| Crystal | Space group | Case | Theory | q_Bader(Zr) for one atom 3.0 Å from the defect center [e] | Average net Bader charge of 2 zirconium atoms at a distance of 3.3 Å from the defect centre [e] | q_Bader(O) for one atom 3.4 Å from the defect center [e] | q_Bader(Zr) for one atom 3.4 Å from the defect center [e] | q_Bader(Zr) for one atom 3.6 Å from the defect center [e] | q_Bader(Zr) for one atom 3.7 Å from the defect center [e] |
|---|---|---|---|---|---|---|---|---|---|
| monoclinic O2Zr | P21/c, No. 14 | Ru at the Zr position (Ru_{Zr}), charge -2 | DFT (r2SCAN) | 2.63 | 2.64 | -1.31 | 2.65 | 2.66 | 2.64 |